Simulation summary

DFT (r2SCAN) run on Rh-Co-Ni compound Rh2Co3Ni in C2/m, -1% uniaxial deformation along [001] (remark: without LO-TO splitting) finished: highest Γ-point phonon frequency = 280 1/cm